harmonic transition-state theory on optB88-vdW//rev-vdW-DF2 run on Co(CO)2(NO)* → Co(CO)(NO)* + CO* on Co(0001) (remark: the same calculation in rev-vdW-DF2 missed its lab check on barriers) finished: log10 of the forward rate coefficient in s⁻¹ at 200 °C = 8.2, log10 of the forward rate coefficient in s⁻¹ at 300 °C = 8.7, log10 of the forward rate coefficient in s⁻¹ at 400 °C = 9.1
harmonic transition-state theory on optB88-vdW//rev-vdW-DF2 run on CH2CO* dissociation to CH2C* + O* at the (111) surface of nickel (remark: the same calculation in rev-vdW-DF2 missed its lab check on barriers) finished: log10 of the forward rate coefficient in s⁻¹ at 200 °C = 2.4, log10 of the forward rate coefficient in s⁻¹ at 300 °C = 4.2, log10 of the forward rate coefficient in s⁻¹ at 400 °C = 5.5, log10(k_rev/s⁻¹) at 300 °C, per site at unit coverages = 0.0, log10 of the reactive sticking probability at 300 °C = -2.0